* α-cristobalite SiO2(101) with 4.9 single Si-OH groups per nm², reaction O-La(C5H5)2* + O3 → O-La(C5H5)(C5H5O3)* (oxidant's insertion; following O-H* + LaCp3 → O-La(C5H5)2* + CpH; the grafted La is bonded to two O and two OH of the surface), surface cell area 1.63 nm²: transition-state theory on r2SCAN+rVV10 (remark: not checked against measurements; one determinant describes ozone poorly; other bonds change too) log10 r (r in s⁻¹ per free site), from the gas phase at 1 Torr and 100 °C 3.8, log10 r (r in s⁻¹ per free site), from the gas phase at 1 Torr and 200 °C 3.2, log10 r (r in s⁻¹ per free site), from the gas phase at 1 Torr and 300 °C 2.9, log10 r (r in s⁻¹ per free site), from the gas phase at 1 Torr and 400 °C 2.7